crystal, space group, theory, remark, result, measured
MgNiP4O12, C2/c, r2SCAN+U, without scattering by spins, "lattice thermal conductivity along the a axis at 300 K from the Boltzmann transport equation with r2SCAN+U 2.49 W m⁻¹ K⁻¹; lattice thermal conductivity along the b axis at 300 K (BTE, r2SCAN+U) 2.88 W m⁻¹ K⁻¹; κL along c at 300 K (r2SCAN+U, phonon BTE) 2.39 W m⁻¹ K⁻¹; phonon thermal conductivity κph in the direction where it is highest, from the Boltzmann equation with r2SCAN+U at 300 K 2.88 W m⁻¹ K⁻¹; directionally averaged isotopically pure lattice thermal conductivity κ_lat at 300 K from the Boltzmann transport equation with r²SCAN+U 2.58 W m⁻¹ K⁻¹", -
La₅V₂O₁₂, C2, r2SCAN+U, without scattering by spins, "lattice thermal conductivity along the a axis at 300 K from the Boltzmann transport equation with r2SCAN+U 2.50 W m⁻¹ K⁻¹; lattice thermal conductivity along the b axis at 300 K (BTE, r2SCAN+U) 2.39 W m⁻¹ K⁻¹; κL along c at 300 K (r2SCAN+U, phonon BTE) 2.01 W m⁻¹ K⁻¹; phonon thermal conductivity κph in the direction where it is highest, from the Boltzmann equation with r2SCAN+U at 300 K 2.65 W m⁻¹ K⁻¹; directionally averaged isotopically pure lattice thermal conductivity κ_lat at 300 K from the Boltzmann transport equation with r²SCAN+U 2.34 W m⁻¹ K⁻¹", -
KZrVF7, Pnna, r2SCAN+U, without scattering by spins, "lattice thermal conductivity along the a axis at 300 K from the Boltzmann transport equation with r2SCAN+U 1.15 W m⁻¹ K⁻¹; lattice thermal conductivity along the b axis at 300 K (BTE, r2SCAN+U) 1.24 W m⁻¹ K⁻¹; κL along c at 300 K (r2SCAN+U, phonon BTE) 0.95 W m⁻¹ K⁻¹; phonon thermal conductivity κph in the direction where it is highest, from the Boltzmann equation with r2SCAN+U at 300 K 1.24 W m⁻¹ K⁻¹; directionally averaged isotopically pure lattice thermal conductivity κ_lat at 300 K from the Boltzmann transport equation with r²SCAN+U 1.12 W m⁻¹ K⁻¹", -
hexagonal Li2O2, P63/mmc, r2SCAN+U+rVV10, -, "lattice thermal conductivity along the a axis at 300 K from the Boltzmann transport equation with r2SCAN+U 8.40 W m⁻¹ K⁻¹; lattice thermal conductivity along the b axis at 300 K (BTE, r2SCAN+U) 8.40 W m⁻¹ K⁻¹; κL along c at 300 K (r2SCAN+U, phonon BTE) 6.24 W m⁻¹ K⁻¹; r2SCAN+U BTE 4ph share of heat-carrying phonon scattering at T = 300 K 16.5 %; phonon mean free path at 50% cumulative lattice thermal conductivity at 300 K (BTE, r2SCAN+U) 7.4 nm; directionally averaged isotopically pure lattice thermal conductivity κ_lat at 300 K from the Boltzmann transport equation with r²SCAN+U 7.78 W m⁻¹ K⁻¹", -
Bi₄MnFe₃O₁₂, P1, r2SCAN+U, without scattering by spins, "lattice thermal conductivity along the a axis at 300 K from the Boltzmann transport equation with r2SCAN+U 2.86 W m⁻¹ K⁻¹; lattice thermal conductivity along the b axis at 300 K (BTE, r2SCAN+U) 2.71 W m⁻¹ K⁻¹; κL along c at 300 K (r2SCAN+U, phonon BTE) 2.90 W m⁻¹ K⁻¹; phonon thermal conductivity κph in the direction where it is highest, from the Boltzmann equation with r2SCAN+U at 300 K 3.00 W m⁻¹ K⁻¹; directionally averaged isotopically pure lattice thermal conductivity κ_lat at 300 K from the Boltzmann transport equation with r²SCAN+U 2.70 W m⁻¹ K⁻¹", -
NaMn₃(CO₃)₄, R32, r2SCAN+U, "without scattering by electrons or spins; metallic, and in good metals electrons carry most of the heat; the lattice part leaves out scattering by electrons, so may be too high", "lattice thermal conductivity along the a axis at 300 K from the Boltzmann transport equation with r2SCAN+U 1.56 W m⁻¹ K⁻¹; lattice thermal conductivity along the b axis at 300 K (BTE, r2SCAN+U) 1.56 W m⁻¹ K⁻¹; κL along c at 300 K (r2SCAN+U, phonon BTE) 1.98 W m⁻¹ K⁻¹; phonon thermal conductivity κph in the direction where it is highest, from the Boltzmann equation with r2SCAN+U at 300 K 1.98 W m⁻¹ K⁻¹; directionally averaged isotopically pure lattice thermal conductivity κ_lat at 300 K from the Boltzmann transport equation with r²SCAN+U 1.71 W m⁻¹ K⁻¹", -
ZnNiGe₂O₆, C2/c, r2SCAN+U, without scattering by spins, "lattice thermal conductivity along the a axis at 300 K from the Boltzmann transport equation with r2SCAN+U 5.71 W m⁻¹ K⁻¹; lattice thermal conductivity along the b axis at 300 K (BTE, r2SCAN+U) 5.99 W m⁻¹ K⁻¹; κL along c at 300 K (r2SCAN+U, phonon BTE) 8.34 W m⁻¹ K⁻¹; phonon thermal conductivity κph in the direction where it is highest, from the Boltzmann equation with r2SCAN+U at 300 K 9.95 W m⁻¹ K⁻¹; directionally averaged isotopically pure lattice thermal conductivity κ_lat at 300 K from the Boltzmann transport equation with r²SCAN+U 7.07 W m⁻¹ K⁻¹", -
Ag₂CrO₂, P-3m1, r2SCAN+U, "without scattering by electrons or spins; metallic, and in good metals electrons carry most of the heat; the lattice part leaves out scattering by electrons, so may be too high", "lattice thermal conductivity along the a axis at 300 K from the Boltzmann transport equation with r2SCAN+U 21.42 W m⁻¹ K⁻¹; lattice thermal conductivity along the b axis at 300 K (BTE, r2SCAN+U) 21.42 W m⁻¹ K⁻¹; κL along c at 300 K (r2SCAN+U, phonon BTE) 3.70 W m⁻¹ K⁻¹; phonon thermal conductivity κph in the direction where it is highest, from the Boltzmann equation with r2SCAN+U at 300 K 21.42 W m⁻¹ K⁻¹; directionally averaged isotopically pure lattice thermal conductivity κ_lat at 300 K from the Boltzmann transport equation with r²SCAN+U 15.72 W m⁻¹ K⁻¹", -
delafossite copper(I) gallium oxide, R-3m, r2SCAN+U, -, "lattice thermal conductivity along the a axis at 300 K from the Boltzmann transport equation with r2SCAN+U 23.49 W m⁻¹ K⁻¹; lattice thermal conductivity along the b axis at 300 K (BTE, r2SCAN+U) 23.49 W m⁻¹ K⁻¹; κL along c at 300 K (r2SCAN+U, phonon BTE) 40.36 W m⁻¹ K⁻¹; phonon thermal conductivity κph in the direction where it is highest, from the Boltzmann equation with r2SCAN+U at 300 K 40.36 W m⁻¹ K⁻¹; phonon mean free path at 50% cumulative lattice thermal conductivity at 300 K (BTE, r2SCAN+U) 117.6 nm; directionally averaged isotopically pure lattice thermal conductivity κ_lat at 300 K from the Boltzmann transport equation with r²SCAN+U 29.60 W m⁻¹ K⁻¹", -
rutile FeF2, P42/mnm, r2SCAN+U, without scattering by spins, "lattice thermal conductivity along the a axis at 300 K from the Boltzmann transport equation with r2SCAN+U 8.05 W m⁻¹ K⁻¹; lattice thermal conductivity along the b axis at 300 K (BTE, r2SCAN+U) 8.05 W m⁻¹ K⁻¹; κL along c at 300 K (r2SCAN+U, phonon BTE) 11.24 W m⁻¹ K⁻¹; phonon thermal conductivity κph in the direction where it is highest, from the Boltzmann equation with r2SCAN+U at 300 K 11.24 W m⁻¹ K⁻¹; directionally averaged isotopically pure lattice thermal conductivity κ_lat at 300 K from the Boltzmann transport equation with r²SCAN+U 9.13 W m⁻¹ K⁻¹", -
BaNiF4, Cmc21, r2SCAN+U, without scattering by spins, "lattice thermal conductivity along the a axis at 300 K from the Boltzmann transport equation with r2SCAN+U 1.95 W m⁻¹ K⁻¹; lattice thermal conductivity along the b axis at 300 K (BTE, r2SCAN+U) 1.16 W m⁻¹ K⁻¹; κL along c at 300 K (r2SCAN+U, phonon BTE) 1.60 W m⁻¹ K⁻¹; phonon thermal conductivity κph in the direction where it is highest, from the Boltzmann equation with r2SCAN+U at 300 K 1.95 W m⁻¹ K⁻¹; directionally averaged isotopically pure lattice thermal conductivity κ_lat at 300 K from the Boltzmann transport equation with r²SCAN+U 1.57 W m⁻¹ K⁻¹", -
copper(II) metavanadate, P-1, r2SCAN+U, without scattering by spins, "lattice thermal conductivity along the a axis at 300 K from the Boltzmann transport equation with r2SCAN+U 7.40 W m⁻¹ K⁻¹; lattice thermal conductivity along the b axis at 300 K (BTE, r2SCAN+U) 4.81 W m⁻¹ K⁻¹; κL along c at 300 K (r2SCAN+U, phonon BTE) 4.65 W m⁻¹ K⁻¹; phonon thermal conductivity κph in the direction where it is highest, from the Boltzmann equation with r2SCAN+U at 300 K 7.84 W m⁻¹ K⁻¹; directionally averaged isotopically pure lattice thermal conductivity κ_lat at 300 K from the Boltzmann transport equation with r²SCAN+U 5.26 W m⁻¹ K⁻¹", -
cupric chromate, P-1, r2SCAN+U, without scattering by spins, "lattice thermal conductivity along the a axis at 300 K from the Boltzmann transport equation with r2SCAN+U 3.85 W m⁻¹ K⁻¹; lattice thermal conductivity along the b axis at 300 K (BTE, r2SCAN+U) 4.01 W m⁻¹ K⁻¹; κL along c at 300 K (r2SCAN+U, phonon BTE) 3.20 W m⁻¹ K⁻¹; phonon thermal conductivity κph in the direction where it is highest, from the Boltzmann equation with r2SCAN+U at 300 K 6.70 W m⁻¹ K⁻¹; directionally averaged isotopically pure lattice thermal conductivity κ_lat at 300 K from the Boltzmann transport equation with r²SCAN+U 4.48 W m⁻¹ K⁻¹", -
Ni₄TiGeO₈, F-43m, r2SCAN+U, without scattering by spins, "lattice thermal conductivity along the a axis at 300 K from the Boltzmann transport equation with r2SCAN+U 26.38 W m⁻¹ K⁻¹; lattice thermal conductivity along the b axis at 300 K (BTE, r2SCAN+U) 26.38 W m⁻¹ K⁻¹; κL along c at 300 K (r2SCAN+U, phonon BTE) 26.38 W m⁻¹ K⁻¹; phonon thermal conductivity κph in the direction where it is highest, from the Boltzmann equation with r2SCAN+U at 300 K 26.38 W m⁻¹ K⁻¹; directionally averaged isotopically pure lattice thermal conductivity κ_lat at 300 K from the Boltzmann transport equation with r²SCAN+U 26.96 W m⁻¹ K⁻¹", -
CoSn(BO₃)₂, R-3, r2SCAN+U, without scattering by spins, "lattice thermal conductivity along the a axis at 300 K from the Boltzmann transport equation with r2SCAN+U 16.42 W m⁻¹ K⁻¹; lattice thermal conductivity along the b axis at 300 K (BTE, r2SCAN+U) 16.42 W m⁻¹ K⁻¹; κL along c at 300 K (r2SCAN+U, phonon BTE) 12.53 W m⁻¹ K⁻¹; phonon thermal conductivity κph in the direction where it is highest, from the Boltzmann equation with r2SCAN+U at 300 K 16.42 W m⁻¹ K⁻¹; directionally averaged isotopically pure lattice thermal conductivity κ_lat at 300 K from the Boltzmann transport equation with r²SCAN+U 15.61 W m⁻¹ K⁻¹", -
MnCr2O4, Fd-3m, r2SCAN+U, without scattering by spins, "lattice thermal conductivity along the a axis at 300 K from the Boltzmann transport equation with r2SCAN+U 35.90 W m⁻¹ K⁻¹; lattice thermal conductivity along the b axis at 300 K (BTE, r2SCAN+U) 35.90 W m⁻¹ K⁻¹; κL along c at 300 K (r2SCAN+U, phonon BTE) 35.90 W m⁻¹ K⁻¹; phonon thermal conductivity κph in the direction where it is highest, from the Boltzmann equation with r2SCAN+U at 300 K 35.90 W m⁻¹ K⁻¹; directionally averaged isotopically pure lattice thermal conductivity κ_lat at 300 K from the Boltzmann transport equation with r²SCAN+U 36.18 W m⁻¹ K⁻¹", -
Li2NiO2, P-3m1, r2SCAN+U, without scattering by spins, "lattice thermal conductivity along the a axis at 300 K from the Boltzmann transport equation with r2SCAN+U 13.96 W m⁻¹ K⁻¹; lattice thermal conductivity along the b axis at 300 K (BTE, r2SCAN+U) 13.96 W m⁻¹ K⁻¹; κL along c at 300 K (r2SCAN+U, phonon BTE) 9.46 W m⁻¹ K⁻¹; phonon thermal conductivity κph in the direction where it is highest, from the Boltzmann equation with r2SCAN+U at 300 K 13.96 W m⁻¹ K⁻¹; directionally averaged isotopically pure lattice thermal conductivity κ_lat at 300 K from the Boltzmann transport equation with r²SCAN+U 12.73 W m⁻¹ K⁻¹", -
alpha-magnesium pyrovanadate, P2₁/c, r2SCAN+U, -, "lattice thermal conductivity along the a axis at 300 K from the Boltzmann transport equation with r2SCAN+U 6.62 W m⁻¹ K⁻¹; lattice thermal conductivity along the b axis at 300 K (BTE, r2SCAN+U) 7.42 W m⁻¹ K⁻¹; κL along c at 300 K (r2SCAN+U, phonon BTE) 6.60 W m⁻¹ K⁻¹; phonon thermal conductivity κph in the direction where it is highest, from the Boltzmann equation with r2SCAN+U at 300 K 7.42 W m⁻¹ K⁻¹; phonon mean free path at 50% cumulative lattice thermal conductivity at 300 K (BTE, r2SCAN+U) 53.0 nm; directionally averaged isotopically pure lattice thermal conductivity κ_lat at 300 K from the Boltzmann transport equation with r²SCAN+U 6.97 W m⁻¹ K⁻¹", -
rock-salt MnO, Fm-3m, r2SCAN+U, without scattering by spins, "lattice thermal conductivity along the a axis at 300 K from the Boltzmann transport equation with r2SCAN+U 14.41 W m⁻¹ K⁻¹; lattice thermal conductivity along the b axis at 300 K (BTE, r2SCAN+U) 14.41 W m⁻¹ K⁻¹; κL along c at 300 K (r2SCAN+U, phonon BTE) 14.41 W m⁻¹ K⁻¹; phonon thermal conductivity κph in the direction where it is highest, from the Boltzmann equation with r2SCAN+U at 300 K 14.41 W m⁻¹ K⁻¹; directionally averaged isotopically pure lattice thermal conductivity κ_lat at 300 K from the Boltzmann transport equation with r²SCAN+U 14.41 W m⁻¹ K⁻¹", "thermal conductivity = 0.1 W/(cm K) (single crystal, 310 K, Verneuil-grown, unannealed), thermal conductivity = 11.8 W/(m K) (manganosite, 298 K)"
Mg₄VO₅, I4/m, r2SCAN+U, without scattering by spins, "lattice thermal conductivity along the a axis at 300 K from the Boltzmann transport equation with r2SCAN+U 33.13 W m⁻¹ K⁻¹; lattice thermal conductivity along the b axis at 300 K (BTE, r2SCAN+U) 33.13 W m⁻¹ K⁻¹; κL along c at 300 K (r2SCAN+U, phonon BTE) 34.48 W m⁻¹ K⁻¹; phonon thermal conductivity κph in the direction where it is highest, from the Boltzmann equation with r2SCAN+U at 300 K 34.48 W m⁻¹ K⁻¹; directionally averaged isotopically pure lattice thermal conductivity κ_lat at 300 K from the Boltzmann transport equation with r²SCAN+U 35.34 W m⁻¹ K⁻¹", -
NiMnP₂O₇, C2, r2SCAN+U, without scattering by spins, "lattice thermal conductivity along the a axis at 300 K from the Boltzmann transport equation with r2SCAN+U 1.98 W m⁻¹ K⁻¹; lattice thermal conductivity along the b axis at 300 K (BTE, r2SCAN+U) 1.96 W m⁻¹ K⁻¹; κL along c at 300 K (r2SCAN+U, phonon BTE) 2.45 W m⁻¹ K⁻¹; phonon thermal conductivity κph in the direction where it is highest, from the Boltzmann equation with r2SCAN+U at 300 K 2.52 W m⁻¹ K⁻¹; directionally averaged isotopically pure lattice thermal conductivity κ_lat at 300 K from the Boltzmann transport equation with r²SCAN+U 2.15 W m⁻¹ K⁻¹", -
alpha-quartz beryllium difluoride, -, r2SCAN+U, -, "lattice thermal conductivity along the a axis at 300 K from the Boltzmann transport equation with r2SCAN+U 2.36 W m⁻¹ K⁻¹; lattice thermal conductivity along the b axis at 300 K (BTE, r2SCAN+U) 2.36 W m⁻¹ K⁻¹; κL along c at 300 K (r2SCAN+U, phonon BTE) 3.57 W m⁻¹ K⁻¹; phonon thermal conductivity κph in the direction where it is highest, from the Boltzmann equation with r2SCAN+U at 300 K 3.57 W m⁻¹ K⁻¹; phonon mean free path at 50% cumulative lattice thermal conductivity at 300 K (BTE, r2SCAN+U) 2.4 nm; directionally averaged isotopically pure lattice thermal conductivity κ_lat at 300 K from the Boltzmann transport equation with r²SCAN+U 2.77 W m⁻¹ K⁻¹", -
CuMnCl₃, R-3, r2SCAN+U+rVV10, without scattering by spins, "lattice thermal conductivity along the a axis at 300 K from the Boltzmann transport equation with r2SCAN+U 2.28 W m⁻¹ K⁻¹; lattice thermal conductivity along the b axis at 300 K (BTE, r2SCAN+U) 2.28 W m⁻¹ K⁻¹; κL along c at 300 K (r2SCAN+U, phonon BTE) 0.82 W m⁻¹ K⁻¹; directionally averaged isotopically pure lattice thermal conductivity κ_lat at 300 K from the Boltzmann transport equation with r²SCAN+U 1.80 W m⁻¹ K⁻¹; phonon thermal conductivity κph in the direction where it is highest, from the Boltzmann equation with r2SCAN+U at 300 K 2.28 W m⁻¹ K⁻¹", -
BaCoO₂, P3₁21, r2SCAN+U+rVV10, without scattering by spins, "lattice thermal conductivity along the a axis at 300 K from the Boltzmann transport equation with r2SCAN+U 2.57 W m⁻¹ K⁻¹; lattice thermal conductivity along the b axis at 300 K (BTE, r2SCAN+U) 2.57 W m⁻¹ K⁻¹; κL along c at 300 K (r2SCAN+U, phonon BTE) 2.89 W m⁻¹ K⁻¹; directionally averaged isotopically pure lattice thermal conductivity κ_lat at 300 K from the Boltzmann transport equation with r²SCAN+U 2.68 W m⁻¹ K⁻¹; phonon thermal conductivity κph in the direction where it is highest, from the Boltzmann equation with r2SCAN+U at 300 K 2.89 W m⁻¹ K⁻¹", -
Li₂Co₃O₆, Cc, r2SCAN+U+rVV10, without scattering by spins, "lattice thermal conductivity along the a axis at 300 K from the Boltzmann transport equation with r2SCAN+U 18.11 W m⁻¹ K⁻¹; lattice thermal conductivity along the b axis at 300 K (BTE, r2SCAN+U) 18.38 W m⁻¹ K⁻¹; κL along c at 300 K (r2SCAN+U, phonon BTE) 4.43 W m⁻¹ K⁻¹; directionally averaged isotopically pure lattice thermal conductivity κ_lat at 300 K from the Boltzmann transport equation with r²SCAN+U 13.34 W m⁻¹ K⁻¹; phonon thermal conductivity κph in the direction where it is highest, from the Boltzmann equation with r2SCAN+U at 300 K 18.38 W m⁻¹ K⁻¹", -